{"compound": "zinc blende CdS", "space_group": "F-43m", "system": "Ti interstitial (Ti_i)", "method": "DD-RSH-CAM", "transition level above valence band (+4/+3) [eV]": 0.36, "transition level below conduction band (+4/+3) [eV]": 2.32, "transition level above valence band (+3/+2) [eV]": 1.34, "transition level below conduction band (+3/+2) [eV]": 1.34}
{"compound": "ScHfIrAu", "space_group": "P4mm", "system": "197Au Mössbauer spectrum", "method": "r²SCAN", "quadrupole splitting (Au) [mm/s]": 0.15, "field gradient Vzz (Au) [×10²¹ V/m²]": 1.41, "field gradient's asymmetry (Au)": 0.00}
{"compound": "rhombohedral Sb2TeSe2 (0001) grown on rhombohedral AlF3 (01-12)", "method": "r²SCAN+rVV10", "interface dipole [eV]": -0.22}
{"compound": "La2MgMnO6", "space_group": "R-3", "system": "at 300 K", "method": "r²SCAN+U", "lattice thermal conductivity [W/(m K)]": 2.8, "isotopically pure lattice thermal conductivity [W/(m K)]": 2.8, "lattice thermal conductivity in 100 nm grains [W/(m K)]": 2.5, "lattice thermal diffusivity [mm²/s]": 1.0, "isochoric heat capacity [MJ/(m³ K)]": 2.77, "heat capacity weighted anharmonic linewidth percent of frequency": 2.9}
{"compound": "Ca5Ga2Sb6", "space_group": "Pbam", "method": "HSE06 + spin-orbit coupling", "undoped Seebeck coefficient (c, 900 K) [μV/K]": -3}
{"compound": "Nb5Ir4Pt", "space_group": "P4/mmm", "method": "r²SCAN", "field gradient Vzz (Pt) [×10²¹ V/m²]": -7.67, "field gradient's asymmetry (Pt)": 0.00}
{"compound": "Ba5Ta4O15", "space_group": "P-3m1", "system": "Nd atom occupying a Ba lattice site (NdBa), site 2d at 1/3 2/3 0.21, in the growth that favours it most", "method": "r²SCAN with HSE06 band edges", "remark": "further charges may be stable", "formation energy with Fermi level at valence band top (charge +1) [eV]": -3.56}
{"compound": "Cr2MnNi9", "space_group": "P4/mmm", "method": "r²SCAN + spin-orbit coupling", "orbital moments (spins along c, Cr) [μB]": 0.015, "orbital moments (spins along c, Mn) [μB]": 0.015, "orbital moments (spins along a, Cr) [μB]": 0.014, "orbital moments (spins along a, Mn) [μB]": 0.014}
{"compound": "BaV2TeO8", "space_group": "P21/c", "system": "Mo atom occupying a vanadium lattice site (Mo_V), site 4e at 0.49 0.16 0.41", "method": "r²SCAN with HSE06 band edges", "transition level above valence band (+1/0) [eV]": 2.65, "transition level below conduction band (+1/0) [eV]": 1.23}
{"compound": "Sr2Ir3PtGe4", "space_group": "P-4m2", "method": "r²SCAN", "field gradient Vzz (Pt) [×10²¹ V/m²]": 6.64, "field gradient's asymmetry (Pt)": 0.00}
{"compound": "TaCoAl", "space_group": "Cmcm", "method": "r²SCAN + spin-orbit coupling", "orbital moments (spins along b, Ta) [μB]": 0.017, "orbital moments (spins along c, Ta) [μB]": 0.009}
{"compound": "D8m W5Si3", "system": "dilute S impurity", "method": "r²SCAN", "remark": "it replaces W", "heat of solution at saturation [eV]": 2.87, "change of volume [Å³ per solute atom]": -0.2}
{"compound": "KEuCu2Te4", "space_group": "P4mm", "method": "r²SCAN+U", "Curie Weiss temperature [K]": 1.4}
{"compound": "ZnS", "space_group": "P3m1", "system": "valence-band holes", "method": "HSE06 + spin-orbit coupling", "Seebeck coefficient at 900 K (doping 1e+18 per cm³) [μV/K]": 725, "Seebeck coefficient at 900 K (doping 1e+19 per cm³) [μV/K]": 527, "Seebeck coefficient at 900 K (doping 1e+20 per cm³) [μV/K]": 332, "Seebeck coefficient at 900 K (doping 1e+21 per cm³) [μV/K]": 154}
{"compound": "Zr3Co2PtAl3", "space_group": "P-62m", "method": "r²SCAN", "field gradient Vzz (Pt) [×10²¹ V/m²]": 23.9, "field gradient's asymmetry (Pt)": 0.00}
{"compound": "Be(H2PO2)2", "space_group": "P41212", "system": "CB electrons", "method": "r²SCAN + spin-orbit coupling", "highest power factor over relaxation time (300 K) [×10¹⁰ W/(m K² s)]": 9.3, "highest power factor over relaxation time (600 K) [×10¹⁰ W/(m K² s)]": 11, "highest power factor over relaxation time (900 K) [×10¹⁰ W/(m K² s)]": 11}